Computed values

## SiO2(101) (α-cristobalite, 4.9 single silanols/nm²), band of the N-H stretch of hydrogen-bonded NH2 bonded to Mo (one mode per cell) at the reacting site after the step O-MoOCl3* + NH3 → O-MoOCl2(NH2)* + HCl (earlier: MoOCl4 binds at O-H and loses Cl as HCl), supercell cross-section 1.6 nm²
r2SCAN+rVV10 results
remark: such values missed their lab check in r2SCAN+rVV10; the product may have lower forms; rough for a hydrogen-bonded group
anharmonic wavenumber ν̃_anh (Morse approximation): 3082 cm^-1